Crystal & Symmetry & Case & experimental value & Theory & Absorption edge at α = 10 μm⁻¹ [eV] & Reflectivity at 589 nm [%] & 589 nm refractive index & Absorption index k at 589 nm & 193 nm refractive index & Absorption index k at 193 nm \\
\hline
cubic Mg$_{2}$Ge & - & +2% uniaxial strain along [001] & unstrained Mg2Ge (Fm-3m): refractive index = 3.9 (at 550 nm, approximate value) & MN12-SX & 1.685 & 52.12 & 5.818 & 1.457 & 0.455 & 1.964 \\
CdAg$_{2}$CsF$_{5}$ & Immm & - & - & PBEsol & 4.036 & 9.028 & 1.854 & 0.080 & 1.787 & 0.510 \\
TiMgCl$_{6}$ & R-3 & - & - & r2SCAN & 2.412 & 20.95 & 2.688 & 0.003 & 1.730 & 0.940 \\
Li2AgF3 & P-3m1 & - & - & r2SCAN & 4.281 & 7.136 & 1.729 & 0.000 & 1.594 & 0.660 \\
MgInF5 & Immm & - & - & HSE06 & 7.373 & 2.431 & 1.369 & 0.000 & 1.521 & 0.002 \\
MgZnSSe & P63mc & - & - & Hartree-Fock & 9.680 & 7.521 & 1.756 & 0.000 & 1.898 & 0.000 \\
SeO2 & P42/mbc & - & refractive index = 1.76 (at 589 nm) & PBE0 & 6.170 & 10.32 & 1.947 & 0.000 & 2.907 & 0.425 \\
Cu2BiScSe4 & Amm2 & - & - & PBEsol & 1.132 & 40.85 & 3.711 & 1.704 & 1.530 & 1.696 \\